At the the study of adsorption in HSE06 (starting from r2SCAN's structures) level, a (001)-oriented surface of Sr2PtAs2 (space group C2/m) shows an adsorption energy of H by HSE06 of -0.07 eV, an adsorption energy of S by HSE06 of -1.21 eV and an adsorption energy of H less that of S by HSE06 of 1.14 eV. According to the study of adsorption in HSE06 (starting from r2SCAN's structures), a (101)-oriented surface of ZrOsAs (space group Pnma) has an adsorption energy of H by HSE06 of -1.118 eV. According to the study of adsorption in HSE06 (starting from r2SCAN's structures), the (010) surface of InNbO4 (space group P2/c) has an adsorption energy of H by HSE06 of 0.31 eV. At the the study of adsorption in HSE06 (starting from r2SCAN's structures) level, a (100)-oriented surface of Ti5SiSb2 (space group I4/mcm) shows an adsorption energy of H by HSE06 of -1.289 eV, an adsorption energy of CO by HSE06 of -3.28 eV and an adsorption energy of H less that of CO by HSE06 of 1.99 eV. At the the study of adsorption in HSE06 (starting from r2SCAN's structures) level, a (110)-oriented surface of Hf5Rh3 (space group P4/mmm) shows an adsorption energy of H by HSE06 of -0.971 eV. According to the study of adsorption in HSE06 (starting from r2SCAN's structures), a (010)-oriented surface of SrNb2O4 (space group Pbcm) (remark: at this coverage) has an adsorption energy of H by HSE06 of 0.32 eV. At the the study of adsorption in HSE06 (starting from r2SCAN's structures) level, a (001)-oriented surface of RbZn4As3 (space group P4/mmm) (remark: at this coverage) shows an adsorption energy of H by HSE06 of 1.628 eV and an adsorption energy of H less that of CO by HSE06 of 1.73 eV. At the the study of adsorption in HSE06 (starting from r2SCAN's structures) level, a (11-20)-oriented surface of Cd2Ga2O5 (space group R3m) (remark: at this coverage) shows an adsorption energy of H by HSE06 of -1.04 eV.